First-principles data

HSE06 ΔSCF on r²SCAN geometries predicts that a N-for-O substitution next to a H interstitial (N_O–Hᵢ) in monoclinic Ga₂O₃ (charge 0, on the O site with 3 Ga at 1.84 to 1.94 Å, atom: N with 1 H at 1.03 Å and 3 Ga at 1.88 to 1.96 Å, part of the defect) (remark: such values missed their lab check) has a core-level N 1s binding-energy shift (relative to N on O's site at charge -1) of 1.75 eV.
a collision-limit estimate on PBE0-D3(BJ) predicts that the gas-phase reaction RhH(PF3)4 → RhH(PF3)3 + PF3 (remark: not checked against measurements) has a log10 of an upper bound on the high-pressure rate constant in s⁻¹ (200 °C) of 5.7, a log10 of an upper bound on the high-pressure rate constant in s⁻¹ (300 °C) of 8.3 and a log10 of an upper bound on the high-pressure rate constant in s⁻¹ (400 °C) of 10.1.
r²SCAN+rVV10 gives a C atom (in CH3; bonded to 3 H, and to Si of the surface) of reacted HfCp2Me2 (split into C11H13ClHf (with Cl from the slab, with no bond to the surface) and CH3 (on Si)) on Si(100)-(2×1) with two Cl atoms per dimer, one at each end (coverage 0.85 × 10¹⁴ cm⁻²) (remark: other products may be lower) a bond length C-H of 1.09 Å, a bond length C-Si (to the surface) of 1.87 Å and a height above the adsorbate-free surface's top heavy atom of -0.1 Å.
RPBE//r²SCAN+rVV10 gives an inhibitor layer of (dimethylamino)trimethylsilane (bound by SiMe3(NMe2) → SiC3H9* + C2H6N*) on W(110) with a (2×1) overlayer of 0.5 ML O in threefold hollow sites (in-plane cell area 1.70 nm²) (remark: r2SCAN+rVV10 missed its lab check on layers' densities and losses; sensitive to the site) a saturation coverage (until sites run out or further molecules gain over 0.8 eV less than the first) of 1.2 molecules per nm².
GGA-PBEsol gives polar orthorhombic HfO₂ (space group Pca2_1) with 12.5% of the cations replaced by Lu and 12.5% by Nb (mechanically free, single Hf₂₄Lu₄Nb₄O₆₄ SQS, monodomain, long axis as 1, polarization as 3, sign of P taken from the fluorite reference) (remark: not checked against measurements) a piezoelectric constant d33 of -2.0 pm/V, a piezoelectric constant d31 of -3.9 pm/V, a piezoelectric constant d32 of -2.0 pm/V, a piezoelectric constant d15 of -3.4 pm/V, a piezoelectric constant d24 of 9.1 pm/V and a piezoelectric constant d33,f of a clamped film (along c) of -3.79 pm/V.
HISS predicts that N_O in amorphous In-Ga-Zn-O (In:Ga:Zn = 2:1:1) (O site originally coordinated by Ga (1.84 Å), Zn (1.86 Å) and In (2.14 Å), E_F at the CBM, referenced to ½N₂ and ½O₂) (remark: a learned potential made the glass; not checked against measurements, and a related check on crystals missed; one site in one model) has a formation energy (charge -1) of 3.61 eV.
scalar-relativistic PBE0 gives a single gas-phase pair of neutral Ge and Ag atoms (lowest-energy state found, zero impact parameter, as a function of c.m. collision energy) (remark: not checked against measurements) a distance of closest approach (at 1000 eV) of 0.631 Å and a distance of closest approach (at 3000 eV) of 0.4564 Å.
harmonic transition-state theory on optB88-vdW//rev-vdW-DF2 gives the reaction Ru(cymene)(tmm)* → Ru(CH2C(CH)CH2)(cymene)* + H* on Ru(0001) precovered with 10.1 H per nm² (1.59 nm² cell, cymene: p-cymene, tmm: trimethylenemethane) (remark: the same calculation in rev-vdW-DF2 missed its lab check on clean surfaces' barriers; the search may have missed a lower arrangement of the layer; any barrier to entering the layer is left out; may be too fast, as any rise to the separated fragments isn't counted) a log10 of the reaction probability per collision from the gas (300 °C, if the layer doesn't block it) of 0.0.
PBE0-D3(BJ)/SMD//B3LYP-D4 gives aqueous-phase Si–N bond cleavage by H2O, aided by ethylenediamine, in the SiN_x model cluster SiF₃-N(SiH₃)₂ (associative attack at 1 molar etchant, with 3 more water molecules included explicitly) (remark: this method missed its lab check; ωB97M-V's Si-N barriers are far below those from measured etch rates) a Gibbs energy barrier at 25 °C (largest rise from the reactants or any minimum reached first) of 43.7 kJ/mol and a log10 of the Eyring rate per bond in s⁻¹ (25 °C, 1 mol/L of etchant) of 5.1.
r²SCAN with semicore states gives an O atom (bonded to 2 Ga and 1 Zn at 1.82 to 1.97 Å) (the higher in coupling of 2 such) in non-crystalline In–Ga–Zn oxide with [In]:[Ga]:[Zn] = 1:3:2 (quenched sample no. 5, free of defects) (remark: such values missed their lab check; a learned potential made the glass) a quadrupole coupling C_Q of ¹⁷O of 6.00 MHz.
LAK on r²SCAN geometries predicts that the 96 O atoms in a-InGaZnO₄ obtained at a quenching rate of 3 K ps⁻¹ (quenched sample no. 2, free of defects) (remark: such values missed their lab check; a learned potential made the glass) has a mean size of the quadrupole coupling C_Q of ¹⁷O (over all) of 3.59 MHz, a mean size of the quadrupole coupling C_Q of ¹⁷O (over the 54 bonded to 3 metals) of 4.42 MHz and a mean size of the quadrupole coupling C_Q of ¹⁷O (over the 42 bonded to 4 metals) of 2.53 MHz.
PBEsol on r²SCAN geometries predicts that slip by [001] on (110) in IrAl (space group Pm-3m) (under 2% compressive biaxial strain in the plane) (remark: not checked against measurements) has a unstable stacking fault energy (relaxed only along the normal) of 1756 mJ/m².
CCSD(T)//ωB97X-D3(BJ) predicts that the gas-phase dissociative electron attachment e⁻ + Ir(CNMe) → Ir + CNMe⁻ (as loosely held pieces) (CNMe: methyl isocyanide) (remark: not checked against measurements; some of this molecule's thresholds have a large triples correction) has a thermochemical threshold energy at 0 K of 2.92 eV.
TASK on r²SCAN geometries predicts that InGaZnO₄ (space group R3m) doped with 1.4×10²¹ cm⁻³ Hf on 11.1% of the Ga sites (Ga and Zn on separate crystal planes, periodically arranged neutral dopants, cell fixed to the undoped r2SCAN one, spin-orbit interaction omitted) (remark: not checked against measurements) has a band velocity relative to the undoped band's (corrected for the array's band folding, at the Fermi surface) of 0.99, a spectral weight kept by the unfolded band (at the Fermi surface) of 97 %, a share of the band on Hf (at the Fermi surface) of 1.1 % and a share of the band on the replaced atom before doping (at the Fermi surface) of 2.1 %.
TASK predicts that an Ga3≡As• dangling bond near the HfO₂/GaAs(110) interface (d = 0.9 Å into GaAs, measured from interface 1 (HfO₂ on the upper (110) face of GaAs)) (remark: one site in one model; shallow levels aren't counted) has a stable charge across the gap of GaAs of -1 e.
r²SCAN ΔSCF predicts that a vacancy on the Si sublattice (V_Si) in α-quartz SiO₂ (charge -4, atom: Si with 5 O at 1.66 to 1.85 Å and 1 Si at 2.50 Å, 1.8 Å from the defect) (remark: such values missed their lab check; an unsure alignment; the frozen core may make Si's shifts 10 to 20% too large) has a core-level Si 2p binding-energy shift (relative to the perfect crystal) of -2.70 eV and an initial-state part of the Si 2p shift (relative to the perfect crystal) of -2.40 eV.